DFT results

- the aqueous equilibrium [Zn(H2O)6]²⁺ + CH2N5⁻ ⇌ [Zn(CH2N5)(H2O)5]⁺ + H2O, ligand, in any protonation state: 5-aminotetrazolate: DLPNO-CCSD(T)/CBS//B3LYP-D4 plus ωB97M-V/SMD solvation with no outer waters (remark: the same calculation in ωB97M-V/SMD missed its lab check; the method's mean absolute error on like measurements is 9.5 log units) log10 of the binding constant at 25 °C 4.4
- formation of [Cu(C₄H₁₃N₃)(H₂O)]⁺ from [Cu(H₂O)₄]⁺ and C₄H₁₃N₃ in water with loss of 3 H₂O, ligand, in any protonation state: diethylenetriamine: ωB97M-V/C-PCM//B3LYP-D4 with no outer waters (remark: the same calculation in ωB97M-V/SMD missed its lab check) log10 of the binding constant at 25 °C 18.4
- formation of [Cr(C₂H₃N₃)(H₂O)₅]³⁺ from [Cr(H₂O)₆]³⁺ and C₂H₃N₃ in water with loss of H₂O, ligand, in any protonation state: 1,2,4-triazole: LC-ωPBE-D3(BJ)/SMD//B3LYP-D4 with no outer waters (remark: the same calculation in ωB97M-V/SMD missed its lab check; the method's mean absolute error on like measurements is 8.8 log units) log10 of the binding constant at 25 °C 4.6
- the aqueous equilibrium [Cr(H2O)6]³⁺ + C2H3O2⁻ ⇌ [Cr(C2H3O2)(H2O)5]²⁺ + H2O, ligand, in any protonation state: acetate: ωB97M-V/C-PCM//B3LYP-D4 with no outer waters (remark: the same calculation in ωB97M-V/SMD missed its lab check) log10 of the binding constant at 25 °C 24.8
- aqueous equilibrium [Cd(HO2)2(H2O)5] + HO2⁻ ⇌ [Cd(HO2)3(H2O)2]⁻ + 3 H2O, ligand, in any protonation state: peroxide: ωB97M-V/SMD//B3LYP-D4 with 12 explicit outer waters (remark: this method missed its lab check; the method's mean absolute error on like measurements is 1.8 log units) log10 of the binding constant at 25 °C -3.4, standard Gibbs energy of reaction at 25 °C 19.6 kJ/mol
- aqueous-phase conversion of [Ru(H₂O)₆]³⁺ to [Ru(C₂H₆O₂)(H₂O)₄]³⁺ by uptake of neutral C₂H₆O₂ and loss of 2 H₂O, ligand, in any protonation state: ethylene glycol: r2SCAN-D4/SMD//B3LYP-D4 with no outer waters (remark: the same calculation in ωB97M-V/SMD missed its lab check; the method's mean absolute error on like measurements is 8.8 log units) log10 of the binding constant at 25 °C 2.0
- aqueous ligand exchange [Ni(H₂O)₆]²⁺ + F⁻ → [NiF(H₂O)₅]⁺ + H₂O: PBE0-D3(BJ)/SMD//B3LYP-D4 with 12 explicit outer waters (remark: the same calculation in ωB97M-V/SMD missed its lab check; the method's mean absolute error on like measurements is 2.2 log units) log10 of the binding constant at 25 °C 3.5
- the aqueous equilibrium [Fe(H2O)6]³⁺ + C3H4N2 ⇌ [Fe(C3H4N2)(H2O)5]³⁺ + H2O, ligand, in any protonation state: pyrazole: PBE0-D3(BJ)/SMD//B3LYP-D4 with 12 explicit outer waters (remark: the same calculation in ωB97M-V/SMD missed its lab check; the method's mean absolute error on like measurements is 2.2 log units) log10 of the binding constant at 25 °C 2.0
- aqueous-phase complex formation equilibrium [Au(H₂O)₄]³⁺ + NO₃⁻ ⇄ [Au(NO₃)(H₂O)₃]²⁺ + H₂O, ligand, in any protonation state: nitrate: ωB97M-V/SMD//B3LYP-D4 with 12 explicit outer waters (remark: this method missed its lab check; the method's mean absolute error on like measurements is 1.8 log units) log10 of the binding constant at 25 °C 0.6, standard Gibbs energy of reaction at 25 °C -3.7 kJ/mol
- the aqueous equilibrium [Zn(H2PO4)(H2O)5]⁺ + H2PO4⁻ ⇌ [Zn(H2PO4)2(H2O)3] + 2 H2O, ligand, in any protonation state: phosphate: ωB97M-V/SMD//B3LYP-D4 with 12 explicit outer waters (remark: this method missed its lab check; the method's mean absolute error on like measurements is 1.8 log units) log10 of the binding constant at 25 °C 0.1, standard Gibbs energy of reaction at 25 °C -0.3 kJ/mol
- the aqueous equilibrium [Co(H2O)6]²⁺ + C3H6NO2⁻ ⇌ [Co(C3H6NO2)(H2O)4]⁺ + 2 H2O, ligand, in any protonation state: β-alaninate: r2SCAN-D4/SMD//B3LYP-D4 with 12 explicit outer waters (remark: the same calculation in ωB97M-V/SMD missed its lab check; the method's mean absolute error on like measurements is 1.9 log units) log10 of the binding constant at 25 °C 8.0
- reaction [Fe(H₂O)₆]³⁺ + C₄H₄O₅²⁻ ⇌ [Fe(C₄H₄O₅)(H₂O)₄]⁺ + 2 H₂O in aqueous solution, ligand, in any protonation state: L-malate: ωB97M-V/C-PCM//B3LYP-D4 with no outer waters (remark: the same calculation in ωB97M-V/SMD missed its lab check) log10 of the binding constant at 25 °C 42.6
- aqueous-phase conversion of [In(C₂H₈N₂)(H₂O)₄]³⁺ to [In(C₂H₈N₂)₂(H₂O)₂]³⁺ by uptake of neutral C₂H₈N₂ and loss of 2 H₂O, ligand, in any protonation state: ethylenediamine: ωB97M-V/SMD//B3LYP-D4 with 12 explicit outer waters plus a DLPNO-CCSD(T) correction found without them (remark: the same calculation in ωB97M-V/SMD missed its lab check; the method's mean absolute error on like measurements is 2.3 log units; a structure keeps a stray imaginary mode) log10 of the binding constant at 25 °C 11.9
- the aqueous equilibrium [Zn(H2O)6]²⁺ + C3H3N2⁻ ⇌ [Zn(C3H4N2)(OH)(H2O)3]⁺ + 2 H2O, ligand, in any protonation state: imidazole: PBE0-D3(BJ)/SMD//B3LYP-D4 with no outer waters (remark: the same calculation in ωB97M-V/SMD missed its lab check; the method's mean absolute error on like measurements is 8.8 log units) log10 of the binding constant at 25 °C 14.7
- reaction [Au(H₂O)₄]³⁺ + C₂O₄²⁻ ⇌ [Au(C₂O₄)(H₂O)₂]⁺ + 2 H₂O in aqueous solution, ligand, in any protonation state: oxalate: PBE0-D3(BJ)/SMD//B3LYP-D4 with 12 explicit outer waters (remark: the same calculation in ωB97M-V/SMD missed its lab check; the method's mean absolute error on like measurements is 2.2 log units) log10 of the binding constant at 25 °C 13.8
- ligand exchange reaction [Cu(H₂O)₆]²⁺ + C₃H₄N₂ → [Cu(C₃H₄N₂)(H₂O)₅]²⁺ + H₂O in water, ligand, in any protonation state: pyrazole: r2SCAN-D4/SMD//B3LYP-D4 with no outer waters (remark: the same calculation in ωB97M-V/SMD missed its lab check; the method's mean absolute error on like measurements is 8.8 log units) log10 of the binding constant at 25 °C 4.7